Compound & Symmetry & Case & Functional & Result \\
\hline
PtRuWV & Pmmm, orthorhombic & 99Ru Mössbauer spectroscopy & r²SCAN & δ(Ru) relative to metallic Ru -0.04 mm/s; quadrupolar coupling constant at the Ru nucleus 0.09 mm/s; electric field gradient V_zz at Ru 1.16 ×10²¹ V/m²; EFG asymmetry (Ru) 0.81 \\
AgRuCa4 & C2/c, monoclinic & 99Ru Mössbauer spectroscopy & r²SCAN & δ(Ru) relative to metallic Ru -0.08 mm/s; quadrupolar coupling constant at the Ru nucleus -0.77 mm/s; electric field gradient V_zz at Ru -9.89 ×10²¹ V/m²; EFG asymmetry (Ru) 0.15 \\
Ru3Sc3Ce & R3m, rhombohedral & 99Ru Mössbauer spectroscopy & r²SCAN & δ(Ru) relative to metallic Ru -0.04 mm/s; quadrupolar coupling constant at the Ru nucleus 1.16 mm/s; electric field gradient V_zz at Ru 15.0 ×10²¹ V/m²; EFG asymmetry (Ru) 0.17 \\
ZnRu2Sc3 & P4/mmm, tetragonal & 99Ru Mössbauer spectroscopy & r²SCAN & δ(Ru) relative to metallic Ru -0.07 mm/s; quadrupolar coupling constant at the Ru nucleus 0.21 mm/s; electric field gradient V_zz at Ru 2.68 ×10²¹ V/m²; EFG asymmetry (Ru) 0.00 \\
Ru2Ag2O7 & C2/m, monoclinic & 99Ru Mössbauer spectroscopy & r²SCAN & δ(Ru) relative to metallic Ru 0.24 mm/s; quadrupolar coupling constant at the Ru nucleus -0.81 mm/s; electric field gradient V_zz at Ru -10.5 ×10²¹ V/m²; EFG asymmetry (Ru) 0.20 \\
RuGdSr2O6 & I4/m, tetragonal & 99Ru Mössbauer spectroscopy & r²SCAN & δ(Ru) relative to metallic Ru 0.09 mm/s; quadrupolar coupling constant at the Ru nucleus 0.12 mm/s; electric field gradient V_zz at Ru 1.51 ×10²¹ V/m²; EFG asymmetry (Ru) 0.00 \\
Mn6CoRu & Cmmm & 99Ru Mössbauer spectrum & r²SCAN & δ(Ru) relative to metallic Ru -0.12 mm/s; quadrupolar coupling constant at the Ru nucleus 0.06 mm/s; electric field gradient V_zz at Ru 0.79 ×10²¹ V/m²; EFG asymmetry (Ru) 0.04 \\
RuYGe & Pnma, orthorhombic & 99Ru Mössbauer spectroscopy & r²SCAN & δ(Ru) relative to metallic Ru -0.37 mm/s; quadrupolar coupling constant at the Ru nucleus 0.46 mm/s; electric field gradient V_zz at Ru 5.91 ×10²¹ V/m²; EFG asymmetry (Ru) 0.20 \\
Pt2RuLa5 & C2/m, monoclinic & 99Ru Mössbauer spectroscopy & r²SCAN & δ(Ru) relative to metallic Ru 0.39 mm/s; quadrupolar coupling constant at the Ru nucleus -0.30 mm/s; electric field gradient V_zz at Ru -3.84 ×10²¹ V/m²; EFG asymmetry (Ru) 0.32 \\
Zn6IrRu & Pmm2, orthorhombic & 99Ru Mössbauer spectroscopy & r²SCAN & δ(Ru) relative to metallic Ru -0.55 mm/s; quadrupolar coupling constant at the Ru nucleus -0.15 mm/s; electric field gradient V_zz at Ru -1.97 ×10²¹ V/m²; EFG asymmetry (Ru) 0.56 \\
BaCuRuF7 & Cc & 99Ru Mössbauer spectrum & r²SCAN & δ(Ru) relative to metallic Ru -0.74 mm/s; quadrupolar coupling constant at the Ru nucleus -1.54 mm/s; electric field gradient V_zz at Ru -19.9 ×10²¹ V/m²; EFG asymmetry (Ru) 0.08 \\
In2RuLa4 & P2_1/m, monoclinic & 99Ru Mössbauer spectroscopy & r²SCAN & δ(Ru) relative to metallic Ru -0.02 mm/s; quadrupolar coupling constant at the Ru nucleus 1.29 mm/s; electric field gradient V_zz at Ru 16.7 ×10²¹ V/m²; EFG asymmetry (Ru) 0.47 \\
inverse Heusler RuFe2Ge & - & 99Ru Mössbauer spectroscopy & r²SCAN & δ(Ru) relative to metallic Ru -0.38 mm/s; quadrupolar coupling constant at the Ru nucleus 0.00 mm/s \\
Al2RuFe & P4/mmm, tetragonal & 99Ru Mössbauer spectroscopy & r²SCAN & δ(Ru) relative to metallic Ru -0.39 mm/s; quadrupolar coupling constant at the Ru nucleus -0.30 mm/s; electric field gradient V_zz at Ru -3.84 ×10²¹ V/m²; EFG asymmetry (Ru) 0.04 \\
RuFeTaTi & F-43m, cubic & 99Ru Mössbauer spectroscopy & r²SCAN & δ(Ru) relative to metallic Ru 0.26 mm/s; quadrupolar coupling constant at the Ru nucleus -0.09 mm/s; electric field gradient V_zz at Ru -1.11 ×10²¹ V/m²; EFG asymmetry (Ru) 0.00 \\
RuMo2B2 & Pnnm, orthorhombic & 99Ru Mössbauer spectroscopy & r²SCAN & δ(Ru) relative to metallic Ru -0.14 mm/s; quadrupolar coupling constant at the Ru nucleus 0.50 mm/s; electric field gradient V_zz at Ru 6.47 ×10²¹ V/m²; EFG asymmetry (Ru) 0.42 \\